Calculated properties

r2SCAN predicts that tetragonal Al3 La2 Pd4 Sn1 (P-4m2, no. 115) has a real part of the dielectric function at 633 nm of -9.7 and an imaginary relative permittivity (2nk) at 633 nm of 13.